Calculated properties

Re2O7 in R-3
functional: r2SCAN
ρ_calc: 5.66 g/cm3
ΔE vs. competing phases: 38 meV atom⁻¹
energy of cohesion: 5.49 eV per atom
observed: Re2O7 (P212121): density = 6.1 g/cm³ (298 K); Re2O7 (rhombic, P212121): cohesive energy = 5.2299 eV per atom (0 K)

LuY2CuO6 in #67
functional: r2SCAN
ρ_calc: 6.68 g/cm3
ΔE vs. competing phases: 101 meV atom⁻¹
energy of cohesion: 6.34 eV per atom

MgAl4GeN6 in #4
functional: r2SCAN
ρ_calc: 3.70 g/cm3
ΔE vs. competing phases: 16 meV atom⁻¹
energy of cohesion: 5.37 eV per atom

Fe12SiO4(PO4)7 in P1
functional: r2SCAN+U
ρ_calc: 3.94 g/cm3
ΔE vs. competing phases: 15 meV atom⁻¹

Ag8CuV7F48 in C2/m
functional: r2SCAN
ρ_calc: 3.86 g/cm3
ΔE vs. competing phases: 23 meV atom⁻¹
energy of cohesion: 3.99 eV per atom
total DOS at the Fermi energy: 0.00 per eV per atom

Hf2ZrGe3Sb2Te in #62
functional: r2SCAN+rVV10
ρ_calc: 9.12 g/cm3
ΔE vs. competing phases: 51 meV atom⁻¹
energy of cohesion: 5.03 eV per atom
total DOS at the Fermi energy: 0.30 per eV per atom

aluminum sulfide in #167
functional: r2SCAN+rVV10
ρ_calc: 2.92 g/cm3
ΔE vs. competing phases: 27 meV atom⁻¹
energy of cohesion: 4.57 eV per atom
observed: density = 2.36 g/cm³ (γ); Al2S3 (P61): cohesive energy = 4.59 eV per atom (heats of formation)

β-lithium stannate
functional: r2SCAN
ρ_calc: 5.03 g/cm3
ΔE vs. competing phases: -45 meV atom⁻¹
energy of cohesion: 4.55 eV per atom
observed: density = 4.98 g/cm³ (β, single crystal, X-ray density, X-ray diffraction)

LaNiGa in Pnma
functional: r2SCAN
ρ_calc: 7.56 g/cm3
ΔE vs. competing phases: 41 meV atom⁻¹
energy of cohesion: 4.38 eV per atom
total DOS at the Fermi energy: 0.62 per eV per atom

La2ZnNiO6 in #14
functional: r2SCAN+U
ρ_calc: 7.18 g/cm3
ΔE vs. competing phases: 2 meV atom⁻¹

TlScO2 in R-3m
functional: r2SCAN+rVV10
ρ_calc: 8.11 g/cm3
ΔE vs. competing phases: 91 meV atom⁻¹
energy of cohesion: 5.68 eV per atom

Zr2SnO2 in #139
functional: r2SCAN
ρ_calc: 6.93 g/cm3
ΔE vs. competing phases: 136 meV atom⁻¹
energy of cohesion: 6.41 eV per atom
total DOS at the Fermi energy: 0.43 per eV per atom

LaAsTe in P4/nmm
functional: r2SCAN+rVV10
ρ_calc: 6.70 g/cm3
ΔE vs. competing phases: 89 meV atom⁻¹
energy of cohesion: 4.70 eV per atom
total DOS at the Fermi energy: 0.28 per eV per atom

copper tantalum telluride in #215
functional: r2SCAN+rVV10
ρ_calc: 7.12 g/cm3
ΔE vs. competing phases: -70 meV atom⁻¹
energy of cohesion: 4.14 eV per atom

LiAl2SbTe2 in #119
functional: r2SCAN+rVV10
ρ_calc: 4.13 g/cm3
ΔE vs. competing phases: 17 meV atom⁻¹
energy of cohesion: 3.43 eV per atom

Li2HgAl2S5 in #8
functional: r2SCAN
ρ_calc: 3.39 g/cm3
ΔE vs. competing phases: 38 meV atom⁻¹
energy of cohesion: 3.75 eV per atom

CaBe2Ge2-type ThCo2P2
functional: r2SCAN
ρ_calc: 9.32 g/cm3
ΔE vs. competing phases: -58 meV atom⁻¹
energy of cohesion: 5.47 eV per atom
total DOS at the Fermi energy: 0.29 per eV per atom

Dy12TiSi11O41 in Cm
functional: r2SCAN
ρ_calc: 5.71 g/cm3
ΔE vs. competing phases: 33 meV atom⁻¹

GdSn22SbO48 in Cm
functional: r2SCAN
ρ_calc: 6.91 g/cm3
ΔE vs. competing phases: 21 meV atom⁻¹
energy of cohesion: 4.89 eV per atom

GeSi3C4 in #186
functional: r2SCAN
ρ_calc: 3.97 g/cm3
ΔE vs. competing phases: 99 meV atom⁻¹
energy of cohesion: 6.17 eV per atom

ZnAl2GeAs4 in #121
functional: r2SCAN
ρ_calc: 4.49 g/cm3
ΔE vs. competing phases: 8 meV atom⁻¹
energy of cohesion: 3.42 eV per atom

CsTa7Mo2N10 in P-6m2
functional: r2SCAN+rVV10
ρ_calc: 12.72 g/cm3
ΔE vs. competing phases: 133 meV atom⁻¹
energy of cohesion: 7.04 eV per atom
total DOS at the Fermi energy: 0.06 per eV per atom

dysprosium orthoferrite in #62
functional: r2SCAN+U
ρ_calc: 7.87 g/cm3
ΔE vs. competing phases: -19 meV atom⁻¹
observed: density = 7.84 g/cm³ (orthorhombic perovskite)

LaAsN2 in #14
functional: r2SCAN
ρ_calc: 6.14 g/cm3
ΔE vs. competing phases: 104 meV atom⁻¹
energy of cohesion: 4.92 eV per atom

Ta2Os4IrGeB2 in #127
functional: r2SCAN
ρ_calc: 18.01 g/cm3
ΔE vs. competing phases: 35 meV atom⁻¹
energy of cohesion: 7.59 eV per atom
total DOS at the Fermi energy: 0.23 per eV per atom

MgPd2In2 in P-3m1
functional: r2SCAN
ρ_calc: 8.03 g/cm3
ΔE vs. competing phases: -22 meV atom⁻¹
energy of cohesion: 3.56 eV per atom
total DOS at the Fermi energy: 0.33 per eV per atom

W3Se2S4 in #8
functional: vdW-DF3-opt2
ρ_calc: 8.25 g/cm3
ΔE vs. competing phases: 3 meV atom⁻¹

radium oxide in #216
functional: r2SCAN+rVV10
ρ_calc: 7.17 g/cm3
ΔE vs. competing phases: 116 meV atom⁻¹
energy of cohesion: 4.75 eV per atom

HfTi2ZnGa6Al2 in #47
functional: r2SCAN
ρ_calc: 7.19 g/cm3
ΔE vs. competing phases: 61 meV atom⁻¹
energy of cohesion: 3.82 eV per atom
total DOS at the Fermi energy: 0.40 per eV per atom

Sc2TaGaC2 in #194
functional: r2SCAN
ρ_calc: 6.93 g/cm3
ΔE vs. competing phases: -1 meV atom⁻¹
energy of cohesion: 6.47 eV per atom
total DOS at the Fermi energy: 0.29 per eV per atom

Mo31SiO47N in #1
functional: r2SCAN+U
ρ_calc: 6.59 g/cm3
ΔE vs. competing phases: 24 meV atom⁻¹

CdZn4Be3Se8 in #35
functional: r2SCAN
ρ_calc: 5.05 g/cm3
ΔE vs. competing phases: 35 meV atom⁻¹
energy of cohesion: 3.25 eV per atom